* ordered Ge0.2Si0.8C in P3m1, #156: PET-MAD-S 1.6 (machine-learned potential) lowest q = 0 optical phonon frequency ν_opt (minus sign if imaginary) 133.3 cm^-1
* PbSn2ZnSe4 in P2/m, #10: N12 (remark: doubtful: it includes the strain energy of another functional's geometry) E_form -0.33 eV per atom